formula & symmetry & system & method & remark & conduction-band effective mass [mₑ] & experiment \\
\hline
orthorhombic carbon dioxide (CO2) & Pbcn, no. 60 & pressure: 0.5 GPa & HSE06+D3 & - & 0.71 & - \\
Ba3WO6 & Fm-3m & - & mBJ & - & 0.87 & - \\
trigonal ordered Cd0.375Hg0.25Zn0.375S & P3m1, no. 156 & - & GGA-PBEsol & - & 0.09 & - \\
Si2HCl5 & P21/c & - & HSEsol & - & 1.95 & - \\
rhombohedral Zn3InAlSe6 & R3, no. 146 & - & HSE06 & - & 0.17 & - \\
orthorhombic KAg3ZrSe2S2 & Cmm2, no. 35 & ε_biax = +3% in the (001) plane, all other strains zero & r²SCAN & - & 0.32 & - \\
La3CuPbS7 & P63 & - & GGA-PBEsol & - & 0.64 & - \\
Cs2TlCl5 & I4mm & +0.75% uniaxial strain along [110] & LAK & - & 0.65 & - \\
triclinic C10H7F2N3O & P-1, no. 2 & pressure: 2 GPa & rVV10 & doubtful & 8.90 & - \\
body-centered cubic argon & - & - & HSE06+D3 & - & 0.61 & Ar (solid, Fm-3m): electron mass = 0.45 m_e (from Wannier series of CH3I impurity, impurity exciton spectra) \\
monoclinic ScBr2I & C2/m, no. 12 & - & r2SCAN+D3(BJ) & - & 1.26 & - \\
monoclinic C5H8NO3PSe & P21/c, no. 14 & - & HSE06+D3 & doubtful & 8.43 & - \\